Calculated properties

## indium zinc oxide (amorphous, 1 In per 5 Zn), O atom (of a hydroxyl; neighbours Zn at 1.96 Å (which has 4 O), Zn at 2.00 Å (4 O), Zn at 2.21 Å (5 O); H at 0.976 Å; 0.98 Å from the defect) at interstitial H (charge -1; as a hydroxyl; nearest metals Zn at 2.3 Å, Zn at 2.5 Å, Zn at 2.5 Å, Zn at 2.5 Å and In at 2.8 Å)
LAK ΔSCF on r²SCAN geometries results
remark: a learned potential made the glass; it may ionize in a larger cell; metals trap two of the electrons, and in HSE06 such forms are almost never as stable as charge +1; includes a lasting rearrangement of the glass; without the cell's charged background, about 0.2 eV higher per unit of positive charge
E<sub>B</sub>(O 1s) − ⟨E<sub>B</sub>(O 1s, defect-free film)⟩: 1.53 eV

## wurtzite ZnO (space group #186), complex of a silver dopant on a zinc site and a silicon dopant on a zinc site (Ag<sub>Zn</sub>–Si<sub>Zn</sub>), charge +2, C1 symmetry, local vibrational mode: the 2nd highest of 4
r²SCAN results
fractional contribution of the defect's silicon atom to the kinetic energy of the mode: 0.44
KE(O)/KE(mode) for O at 1.67 Å from defect Si (higher ratio of 2 such atoms): 0.35
fractional contribution to the mode's kinetic energy from the smaller contributor of 2 oxygen atoms 1.67 Å from the defect's silicon: 0.17
polar angle θ of the displacement relative to c (defect Si): 79 °

## β-Si<sub>3</sub>N<sub>4</sub>(0001) terminated with 6.0 OH and 6.0 NH groups per nm², reaction O-H* + ZnEt2 → O-ZnEt* + C2H6 (first ligand exchange), cell cross-section 1.50 nm² parallel to the surface
r²SCAN+rVV10 results
Zn-O bond length of the newly formed bond in the product: 1.81 Å

## I-terminated Si(100)-(2×1) (one I per dimer atom), etch step (*Si)2(*SiI)SiI + H2O(g) + H2O(g) → (*Si)2(*SiI)Si(OH) + HI(g) + H2O(g) (H2O replacing I, with a second H2O as the proton's relay), computational cell spanning 1.18 nm² in the surface plane
r²SCAN+rVV10 results
remark: includes the strain of a crowded layer; its k-points omit Γ, so the gap may be too wide
lowest unoccupied energy level of the slab relative to vacuum after the reaction step and removal of any gaseous product: -4.10 eV

## amorphous Ga2O3, Ga atom (bonded to 4 O; 3.22 Å from the defect) at interstitial H (charge -1; as H on metal; nearest metals Ga at 1.6 Å, Ga at 2.3 Å, Ga at 3.0 Å, Ga at 3.1 Å and Ga at 3.2 Å)
r²SCAN results
remark: such values missed their lab check; a learned potential made the glass; usually not the lowest form at this charge
C_Q(⁷¹Ga): -18.0 MHz
quadrupole asymmetry parameter η: 0.51

## rutile GeO<sub>2</sub>, zinc dopant on a germanium site (Zn<sub>Ge</sub>), N↑ − N↓ equivalent to 2 μB at q = 0 and 1 μB at q = -1, higher-lying local minimum at q = 0
HSE06 results
remark: such energies were too low in their lab check
vertical emission energy for radiative electron capture at charge state 0: 2.55 eV
vertical photoionization energy for hole emission from charge state 0: 1.22 eV

## indium zinc oxide (amorphous, 1 In per 2 Zn), Zn atom (bonded to 4 O; 2.95 Å from the defect) at an O vacancy with one H 2.9 Å away (charge -1; as H on metal; the missing O was bonded to 4 Zn; the metals nearest to the vacant site are Zn at 1.5 Å, Zn at 1.6 Å, Zn at 1.8 Å, Zn at 2.3 Å and Zn at 3.2 Å)
HSE06 on r²SCAN geometries results
remark: such values missed their lab check; a learned potential made the glass; it may ionize in a larger cell; metals trap two of the electrons, and in HSE06 such forms are almost never as stable as charge +1
⁶⁷Zn quadrupole coupling constant (C_Q): 14.2 MHz

## HF<sub>2</sub>⁻-mediated Si–Si scission of SiH<sub>3</sub>-SiH<sub>3</sub> (a cluster representing silicon) in aqueous medium, 4 additional explicit water molecules, 1 M etchant, associative pathway, not the lowest path found
ωB97M-V/C-PCM//B3LYP-D4 results
remark: this method missed its lab check
largest free energy barrier at 25 °C measured from the reactants or any preceding minimum: 96.1 kJ mol⁻¹